Computed values

Q: What does hybrid DFT (HSE06) give for a defect pair of a zinc-on-gallium antisite and hafnium on the indium site (Zn(Ga)–Hf(In)) in ZnGaInO₄ [P2/m] (cations ordered, energetically most favourable configuration at each charge) (remark: the supercell may bias an open shell's anisotropy; not checked against measurements)?
A: The rate of change of the formation energy with equibiaxial tensile strain in (001), charge +1, Fermi level at the top of the valence band is 16 meV/% and the ∂E_form/∂ε for [100] uniaxial loading with free lateral relaxation, tensile strain positive, charge +1, Fermi energy at the VBM is -13 meV/%.

Q: What does hybrid DFT (HSE06) give for a hydrogen interstitial (Hᵢ) in gamma-InSe [R3m] (μ_i = μ_i(pure element) for every species) (remark: a lower state may be missing; not checked against measurements)?
A: The ΔH_f (E_F = E_VBM + E_g/2) is 0.97 eV, the stable charge state q at midgap E_F is 1 e, the defect formation energy ΔH_D,q (q = +1, E_F = E_V) is 0.40 eV and the defect formation energy ΔH_D,q (q = -1, E_F = E_V) is 2.03 eV.

Q: What does r²SCAN+rVV10//rev-vdW-DF2 give for the reaction CH2CCHCCH* + O* → CHCCHCCH* + OH* on Mo(110) (remark: not checked against measurements)?
A: The reaction energy relative to isolated adsorbed species, without coadsorbate interactions is 0.42 eV.

Q: What does hybrid DFT (HSE06) give for a defect pair of silicon on the aluminum site and carbon on the nitrogen site (Si(Al)–C(N)) in wurtzite AlN (lowest-energy configuration for each charge state) (remark: not checked against measurements)?
A: The P_min (q = 0), lowest principal value of the elastic dipole tensor P_ij (P > 0 for expansion) is -0.4 eV, the intermediate eigenvalue of the elastic dipole tensor in charge state 0 (positive for lattice expansion) is 0.0 eV and the largest eigenvalue of the defect force-dipole tensor at charge 0 (positive when the defect expands the lattice) is 0.9 eV.

Task: estimate the PBEsol ΔSCF on r²SCAN+rVV10 geometries result for a Cl atom (in CH3AlCl; bonded to Al; accepting an H bond from O) of the adsorbed product of the step O-H* + AlMe2Cl → O-AlMeCl* + CH4 on α-cristobalite SiO2(101) with 4.9 single silanols per nm² (coverage 0.61 per nm²) (remark: its lab check passed, but had no case like this; the product may have lower forms).
Answer: Cl 2p3/2 core-level binding energy (CLBE, from the surface's pre-adsorption vacuum level, aligned to one measured peak) 204.88 eV

Task: estimate the rev-vdW-DF2 result for Cu in place of one Ir atom 4.4 Å below the Ir(111) surface (remark: this method missed its lab check on pure metals).
Answer: substitutional formation energy E_form (Cu supplied by solid copper, Ir removed to solid iridium) 0.65 eV

Q: What does HSE06 on r²SCAN+rVV10 geometries give for a slab model of the monoclinic HfO₂ (010) surface (P21/c, free-standing, 6 cation layers) (after replacement of 2 O with 2 NH per 26 Å² on each of the two surfaces) (remark: not checked against measurements; sensitive to the arrangement of H)?
A: The absolute difference in E_vac between the top and bottom surfaces is 0.00 eV and the ionization energy shift with respect to the bare film (referenced to the bulk band edge, average of both faces) is -2.58 eV.

Task: estimate the RPBE//rev-vdW-DF2 result for Si-terminated PtSi(011) slab (axes b < a < c) carrying adsorbed CH₃CHCH₂ (remark: the same calculation in rev-vdW-DF2 missed its lab check).
Answer: E_ad (negative = bound) -1.10 eV and E_f (vs. CH₄(g), H₂(g)) 1.94 eV

Q: What does harmonic transition-state theory on r²SCAN+rVV10//rev-vdW-DF2 give for the step from cyclo[C(C(CH₃)₂)CHCHC(CH₂)CHCH]* and O* (initial state) to cyclo[C(C(CH₂)(CH₃))CHCHC(CH₂)CHCH]* and OH* (final state) on the Ru(0001) facet (remark: the same calculation in rev-vdW-DF2 missed its lab check on barriers; the barrier may be too low, as DFT didn't follow the whole path)?
A: The log10 k_fwd (s⁻¹ per site, unit coverages) at 200 °C is -3.0, the log10 k_fwd (s⁻¹ per site, unit coverages) at 300 °C is -0.2, the log10 k_fwd (s⁻¹ per site, unit coverages) at 400 °C is 1.8 and the log10 k_b (s⁻¹ per site, unit coverages) at 300 °C is 1.1.

Q: What does DFT (r2SCAN) give for hafnium on the titanium site (Hf(Ti)) in tetragonal TiPbO₃ [P4mm]?
A: The QTAIM charge of the Hf atom with the defect in the 0 charge state is 2.64 e.

Q: What does r²SCAN+rVV10 give for the reaction OH(surface) + HBr(g) → Br(surface) + H2O(g) on hydroxylated m-ZrO₂(1̄11) [4.5 bridging OH nm⁻², 1.5 OH nm⁻² → Br] (1.33 nm² slab cell) (remark: not checked against measurements)?
A: The coverage-averaged reaction energy, 0 → this coverage is -0.72 eV and the coverage-averaged reaction energy, 0.8 nm⁻² → this coverage is -0.70 eV.

Q: What does r²SCAN + T-matrix and Boltzmann transport give for phosphorus on the oxygen site (P(O)) in α-Al₂O₃ (uncharged, spin moment 1 μ_B per defect, 1e20 defects per cm³) (remark: this method missed its lab check; leaves out scattering by the defect's spin or reorientation)?
A: The average phonon-defect scattering rate at 2 THz is 1.2 ns⁻¹, the average phonon-defect scattering rate at 3 THz is 7.6 ns⁻¹, the average phonon-defect scattering rate at 4 THz is 39 ns⁻¹, the average phonon-defect scattering rate at 6 THz is 240 ns⁻¹, the average phonon-defect scattering rate at 8 THz is 190 ns⁻¹ and the average phonon-defect scattering rate at 12 THz is 190 ns⁻¹.

Q: What does DFT (r2SCAN) give for an O atom (bonded to 2 In and 2 Zn; to 2 In and 1 Zn without the defect; 3.14 Å from the defect) at interstitial H (charge -1; as a hydroxyl; nearest metals In at 2.6 Å, In at 2.6 Å, Zn at 2.7 Å, In at 2.8 Å and In at 2.8 Å) in amorphous 4:1:1 indium-gallium-zinc oxide (remark: such values missed their lab check; a learned potential made the glass; metals trap two of the electrons, and in HSE06 such forms are almost never as stable as charge +1)?
A: The electric quadrupole coupling constant C_Q of the O-17 nucleus is 3.12 MHz and the η_Q is 0.68.

Task: estimate the transition-state theory on HSE06-D3(BJ)//r²SCAN+rVV10 result for the reaction SiH2Cl* → SiHCl* + H* (decomposition of an adsorbed fragment; the group's H moves to a surface Si atom that is three or more bonds from its site, and its Si atom bonds to a surface Si atom that is two bonds from its site) at the two atoms of one dimer (Si-SiH2Cl and Si-Cl) on otherwise clean silicon (001)-2×1 surface with one carbon atom just beneath the site (in-plane supercell area 2.36 nm²) (remark: r2SCAN+rVV10 missed its lab check on barriers).
Answer: log₁₀ of the first-order rate constant for barrier crossing at 400 °C, in s⁻¹ 5.0, log₁₀ of the first-order rate constant for barrier crossing at 600 °C, in s⁻¹ 6.8, log₁₀ of the first-order rate constant for barrier crossing at 800 °C, in s⁻¹ 7.9 and log₁₀ of the first-order rate constant for barrier crossing at 1000 °C, in s⁻¹ 8.7

Task: estimate the a collision-limit estimate on ωB97M(2)//PBE0-D3(BJ) result for the gas-phase reaction HfCl4(NHMe2) → HfCl4 + HNMe2 (remark: not checked against measurements).
Answer: log10 k_∞ (s⁻¹), upper bound, 200 °C 5.8, log10 k_∞ (s⁻¹), upper bound, 300 °C 8.0 and log10 k_∞ (s⁻¹), upper bound, 400 °C 9.4

Task: estimate the scalar-relativistic PBE0 result for an isolated neutral Lu–Ir atom pair (energy: CM frame, scattering: classical, potential: repulsive part, state: lowest found) (remark: not checked against measurements).
Answer: momentum transfer cross-section σ_mt at a collision energy of 100 eV 4.99 Å², momentum transfer cross-section σ_mt at a collision energy of 300 eV 3.44 Å², momentum transfer cross-section σ_mt at a collision energy of 1000 eV 2.12 Å² and momentum transfer cross-section σ_mt at a collision energy of 3000 eV 1.26 Å²

Q: What does rev-vdW-DF2 give for a ScSi(110) slab [Cmcm] (outer planes as cut: Sc/Sc/Si/Si at depths of 0.0/1.0/2.1/2.7 Å, axes: 4.0 × 9.9 × 3.7 Å) (remark: not checked against measurements)?
A: The vacuum work function is 3.61 eV.

Q: What does HSE06 ΔSCF on r²SCAN geometries give for N on O's site in Si2N2O [Cmc21] (charge -1, atom: O with 2 Si at 1.63 Å, 3.4 Å from the defect) (remark: such values missed their lab check)?
A: The O 1s core-electron binding energy shift (ΔCEBE) relative to the pristine lattice is -0.68 eV.

Task: estimate the transition-state theory on rev-vdW-DF2//r²SCAN+rVV10 result for the reaction N-H* + MoCl5 → N-MoCl4* + HCl at a full inhibitor layer of benzoic acid (bound by PhCOOH + NH2* → C7H5O2* + NH3; 4.3 per nm²) on non-crystalline Si₃N₄ with 4.3 surface NH₂ and 4.3 surface NH per square nanometer (cell footprint 1.16 nm², gas pressure set to 10 Pa) (remark: not checked against measurements; a higher saddle may lie on the way; an unconfirmed saddle; its edge-sharing tetrahedra may be unusually reactive; one patch of a glass that a learned potential made; the slab has a lower form; with estimated vibrations).
Answer: Arrhenius E_a of the reaction from the adsorbed state at 400 °C 2.59 eV, decadic logarithm of the rate coefficient in s⁻¹ for reaction out of the adsorbed state at 400 °C -8.7 and log10 of the reaction probability per surface collision at 400 °C -21.9

Q: What does DFT (r2SCAN) give for W substituted at the Ti position in non-crystalline TiN (mean of the per-site values) (remark: not checked against measurements; a learned potential made the glass)?
A: The E_f of the substitutional defect relative to bulk W and bulk Ti is 2.76 eV.

Q: What does RPBE//r²SCAN+rVV10 give for the reaction AsH3(g) → AsH2* + H* (dissociative adsorption) at the two atoms of one dimer (bare Si and bare Si) on otherwise Br-covered Si(001)-2×1 (2.36 nm² cell) (remark: not checked against measurements)?
A: The adsorption energy of the reactant before it reacts (negative values mean binding) is -0.42 eV and the reaction energy ΔE, separated reactants → product is -1.79 eV.

Task: estimate the r²SCAN-D4//ωB97X-D3(BJ) result for the gas-phase dissociation SnMe3(OPh) → SnMe2(OPh) + CH3 (remark: not checked against measurements).
Answer: dissociation energy at 0 K 2.63 eV